O2 adsorbed on TiN(111) terminated by a complete O layer on the sites of the next N layer, coverage 1.08 per nm², reacted: split into 2 × O (on Ti), 1 O-O bond opened / vdW-DF2 (remark: not checked against measurements; an idealized termination; other products may be lower) / reactive adsorption energy relative to the gas-phase molecule (negative = exothermic): -6.11 eV